{"compound": "Co(CH2CHCH)(CO)3* → Co(CO)3* + CH2CHCH* on Co/Si-terminated CoSi2(110)", "method": "rev-vdW-DF2", "remark": "this method puts whole depositions too far uphill", "reaction energy (each species adsorbed separately) [eV]": -1.26}
{"compound": "AlN(0001) (top-layer Al sites: 75% Al-OH, 25% Al-H2O)", "system": "etch step *Al + *OH + HI(g) → *Al-I + H2O(g) (HI turning OH into H2O), cell area 1.00 nm²", "method": "RPBE//r²SCAN+rVV10", "remark": "not checked against measurements; other bonds change too; the polar slab has an unscreened field; the surface is metastable, as it has a lower form", "reaction energy (from the separated reactants to the separated products) [eV]": 0.22}
{"compound": "the reaction Ru(PhEt)* + O* → Ru* + cyclo[C(CH2CH3)CH(O)CHCHCHCH]* on Ru(10-11)", "system": "PhEt: ethylbenzene", "method": "rev-vdW-DF2", "remark": "this method puts whole depositions too far uphill", "reaction energy (each species adsorbed separately) [eV]": 0.85}
{"compound": "hydroxylated rutile SnO2(110), with 4.7 terminal OH and 4.7 bridging OH per nm²", "system": "reaction O-H* + SnMe(NMe2)3 → O-Sn(NMe2)3* + CH4 (first ligand exchange), 1.29 nm² cell", "method": "r²SCAN+rVV10", "remark": "not checked against measurements; other bonds change too; sensitive to the slab's thickness", "reaction energy (from the separated reactants to the separated products) [eV]": -2.06, "reaction energy (from the separated reactants to the adsorbed products, before desorption) [eV]": -2.29, "desorption energy of the gaseous product [eV]": 0.23}
{"compound": "a-As2Se3", "system": "reaction As-Se + NH3 → As-NH2 + H-Se of one molecule with one As-Se bond, min. found across such bonds", "method": "PBE0-D3(BJ) on r²SCAN+rVV10 geometries", "remark": "the same calculation in r2SCAN+rVV10 missed its lab check on reaction energies; a learned potential made the glass", "reaction energy (from the free gas and the empty glass, negative if favourable) [eV]": 0.29}
{"compound": "reaction ZrI* + H* → Zr* + HI* on Si-terminated ZrSi2(021) (axes c < a < b)", "method": "r²SCAN+rVV10//rev-vdW-DF2", "remark": "this method puts whole depositions too far uphill", "reaction energy (each species adsorbed separately) [eV]": 2.64}
{"compound": "a-La2Si2O7", "system": "reaction Si-O + HF → Si-F + H-O of one molecule with one Si-O bond, one site chosen for a low-lying TS, bond length 1.61 Å, attacked Si neighbors: 4 O, leaving O neighbors: 1 Si + 2 La, angles to the bond: 121°, 125°", "method": "PBE0-D3(BJ) on r²SCAN+rVV10 geometries", "remark": "the same calculation in r2SCAN+rVV10 missed its lab check on reaction energies; a learned potential made the glass; other bonds change too; the search is unsure in glasses with a metal; the attacked bond doesn't fully break", "reaction energy (from the free gas and the empty glass, negative if favourable) [eV]": -0.51}
{"compound": "H-terminated Ge(111) (one H per surface Ge atom)", "system": "etch step (*Ge)SiH2F → *GeF + SiH2(g) (SiH2 leaving), cell area 1.25 nm²", "method": "rev-vdW-DF2//r²SCAN+rVV10", "remark": "r2SCAN+rVV10 missed its lab check on desorption; other bonds change too", "reaction energy (to the separated products) [eV]": 3.54}
{"compound": "NH3* + O* ⟶ NH2* + OH* on the Al-terminated (110) slab of ZrAl3 in the D0₂₃ structure", "method": "rev-vdW-DF2", "remark": "not checked against measurements", "reaction energy (each species adsorbed separately) [eV]": -0.40}
{"compound": "dissociation step *CHCHCHCHCHCO → *CHCHCHCHCH + *CO on the (100) facet of Rh", "method": "rev-vdW-DF2", "remark": "not checked against measurements", "reaction energy (each species adsorbed separately) [eV]": -0.43}
{"compound": "GaAs(110), with one OH on each top Ga and one H on each top As", "system": "etch step *Ga + *AsH2 + HBr(g) → *Ga-Br + AsH3(g) (HBr turning AsH2 into AsH3; once the site has reacted with 1 HBr), 1.35 nm² cell", "method": "ωB97M-V//r²SCAN+rVV10", "remark": "not checked against measurements; the surface is metastable, as it has a lower form", "reaction energy (from the separated reactants to the separated products) [eV]": -0.32}
{"compound": "CO* → C* + O* on Cl-precovered Mo(110) (8.9 Cl atoms/nm²)", "system": "supercell area of 1.12 nm²", "method": "rev-vdW-DF2", "remark": "not checked against measurements; the surface itself rearranges; the layer rearranges into a higher form than its reference, and a lower one may exist", "reaction energy (each species adsorbed separately) [eV]": -1.44}